HSE06 run on rhombohedral LiNbO3 in R3c, substitutional manganese on the niobium site (Mn_Nb) (remark: less sure for a partly filled d or f shell; the host's gap is unsure; this method missed its lab check) finished: (1−/2−) level relative to the valence band maximum = 2.79 eV, (1−/2−) level's depth below the conduction band minimum = 2.34 eV, (2−/3−) level relative to the valence band maximum = 3.35 eV, (2−/3−) level's depth below the conduction band minimum = 1.78 eV
HSE06 run on cristobalite-like GeSe2 in I-42d, nickel in an interstitial position (Ni_i) (remark: a lower state may be missing; less sure for a partly filled d or f shell; a charge may not be stable; the host's gap may be too narrow; this method missed its lab check) finished: (2+/1+) level relative to the valence band maximum = 0.22 eV, (2+/1+) level's depth below the conduction band minimum = 2.22 eV